Calculated properties

Q: What does HSE03 give for CoCu2Ni (C2/m, monoclinic) (remark: doubtful)?
A: The volume is 11.8 Å³/atom.